PBEsol gives HfNbP (space group P-62m) a min. optical phonon freq. at Γ (imag. as negative) of 67.36 cm^-1.
PET-MAD-S 1.6+D3(BJ) (machine-learned potential) predicts that Li2CdSnTe4 (space group I-4) has a formation energy of -0.68 eV/atom.
optB88-vdW predicts that Ca2ZnTe2S (space group Immm) has a formation energy of -1.37 eV/atom.
PBEsol gives Cu3Ni2 (space group C2/m) (on the lattice of Mo3Ni2) a N(E) within ~0.2 eV of EF of 1.183 states/eV per atom.
LDA predicts that InGaAl3P5 (space group R3m) has a formation energy of -0.49 eV/atom.
r²SCAN predicts that Al7P2As3Sb2 (space group R3m) (+3% biaxial strain in the (10-10) plane) has a min. optical phonon freq. at Γ (imag. as negative) of 37.79 cm^-1.
PBEsol gives B5N2P2As (space group R3m) a N(E) within ~0.2 eV of EF of 0.036 states/eV per atom.
r²SCAN gives TiMo2 (space group Fmmm) a N(E) within ~0.2 eV of EF of 0.956 states/eV per atom, an average band velocity magnitude at EF of 4.814 10⁵ m/s, a shear modulus (VRH average) of 81.50 GPa, a VRH-averaged elastic modulus E of 216.2 GPa, a Poisson's ratio νH in the Hill approximation of 0.327 and a longitudinal wave velocity of the polycrystalline aggregate of 6.143 km/s.
r²SCAN predicts that CsNa2YCl6 (space group R3) has a lattice parameter along the a axis of 7.198 angstrom, a unit-cell edge length c of 19.80 angstrom, a volumetric mass density of 2.694 g cm⁻³ and a mean nearest-neighbour distance of 2.752 angstrom.
HSE06 predicts that La2S2Po (space group C2/m) has a computed band gap Eg of 2.34 eV.
HSE06 gives Tl2TiBr6 (space group C2/m) an average of the 6 shortest interatomic distances from the Ti site of 2.505 angstrom.
PET-MAD-S 1.6 (machine-learned potential) gives MoRuCu (space group I4mm) (remark: doubtful: the cell is unstable against strain in DFT) an elastic stiffness c11 of 192.6 GPa, an elastic stiffness c12 of 266.9 GPa, an elastic stiffness c13 of 175.7 GPa, an elastic stiffness c33 of 379.1 GPa and an elastic stiffness c44 of 98.71 GPa.
r2SCAN+rVV10+SOC gives BeHg2ZnTe4 (space group Pmm2) a direction-averaged hole mass mh (harmonic mean) of 0.113 m0.
PBEsol gives InGeSbI6 (space group P312) an electron effective mass of 0.36 m0.
PBEsol gives GaAsS4 (space group I-4) (remark: doubtful) a direction-averaged hole mass mh (harmonic mean) of 0.843 m0.
PET-MAD-S 1.6 (machine-learned potential) predicts that K2CaCdSb2 (space group P-4m2) (-1.2% uniaxial strain along [100]) has an elastic strain energy of 0.677 meV per atom and a σ_uniaxial (tensile > 0) of -0.522 GPa.
LDA gives CsAg2YCl6 (space group R-3) a min. optical phonon freq. at Γ (imag. as negative) of 24.72 cm^-1.
PET-OMAD-S (machine-learned potential) predicts that Ti3Mo2Zr3C8 (space group P3m1) has a shear modulus (VRH average) of 36.96 GPa, a VRH-averaged elastic modulus E of 103.2 GPa, an elastic stiffness c11 of 230.4 GPa, an elastic stiffness c12 of 164.7 GPa, an elastic stiffness c13 of 144.6 GPa and an elastic stiffness c33 of 168.3 GPa.
r2SCAN+SOC predicts that CaZn2GaSi (space group I4mm) (on the lattice of SrZn2GaSi) has a N(E) within ~0.2 eV of EF of 0.216 states/eV per atom.
HSE06 gives Mg2Ni3As (space group R-3m) a mean atomic volume of 13.5 Å³ per atom.
GFN1-xTB (tight binding) gives In2GaAlP4 (space group P3m1) (at 6 GPa) (remark: without LO-TO splitting) a maximum zone-center phonon frequency (no LO-TO splitting) of 428 cm^-1.
HSE06 predicts that MoTi3CN (space group Amm2) has a N(E) within ~0.2 eV of EF of 0.385 states/eV per atom.
PBEsol predicts that CdZnAl4O8 (space group R3m) has an orientationally averaged electronic relative permittivity εr,∞ of 3.713, a n_avg (long-wavelength limit, mean over directions) of 1.927 and an optical birefringence (extraordinary minus ordinary) of 0.045.
PBEsol gives CaInGeH (space group P3m1) a formation energy of -0.35 eV/atom.
PBEsol predicts that TiIr (space group Pnma) (remark: without LO-TO splitting) has a maximum zone-center phonon frequency (no LO-TO splitting) of 321 cm^-1.
MACE-MPA-0 (machine-learned potential) gives RbLiI2 (space group Cmcm) (remark: without LO-TO splitting) a maximum zone-center phonon frequency (no LO-TO splitting) of 280 cm^-1.
HSE06 gives In3Al2P4Sb (space group Imm2) a computed minimum direct band gap of 1.215 eV.
PBEsol gives ZrAl2 (space group P6/mmm) a N(E) within ~0.4 eV of EF of 0.467 states/eV per atom and a frequency of the highest optical mode at Γ in the computed cell of 413.3 cm^-1.
r²SCAN predicts that CsRbK2OI2 (space group I4mm) (remark: doubtful) has a direction-averaged hole mass mh (harmonic mean) of 2.049 m0.
PBEsol gives La2PtAg3 (space group Pmm2) a N(E) within ~0.4 eV of EF of 0.670 states/eV per atom and a frequency of the highest optical mode at Γ in the computed cell of 172.5 cm^-1.
HSE12s gives Fe2Sb2O7 (space group C2/m) (on the lattice of Fe2As2O7) (remark: doubtful: it relaxed to a cell whose proportions differ from the given one's by over 8%) a computed band gap Eg of 1.38 eV.
HSE06 predicts that Ca2ZnO2ClBr (space group I4mm) (on the lattice of Sr2ZnO2ClBr) has a computed band gap Eg of 3.24 eV.